First-principles data

An O vacancy (charge +1; the missing O was bonded to 4 In; nearest metals In at 2.0 Å, In at 2.2 Å, In at 2.3 Å, In at 2.7 Å and In at 3.4 Å) in amorphous-phase In$_{2}$O$_{3}$ was studied in HSE06 on r2SCAN geometries (remark: not checked against measurements; a learned potential made the glass; it may ionize in a larger cell; this form is never the stable one in HSE06), where its standard deviation of the whole ESR pattern from In, Ga and H hyperfine splittings equals 216.1 mT, its standard deviation of the whole ESR pattern from In, Ga and H hyperfine splittings (without the nucleus that adds most) equals 98.8 mT and its participation ratio of the spin (as a share of a cell of about 180 atoms) equals 0.072.

Within DFT (r2SCAN), Sc segregated at the Σ5 (210)[001] symmetric tilt grain boundary in fcc Rh (substitutional at a Rh site 1.9 Å from the GB plane, one solute per 0.81 nm²) (remark: this method missed its lab check) is found to have a segregation energy from a substitutional site in bulk Rh (negative if bound) of -0.49 eV.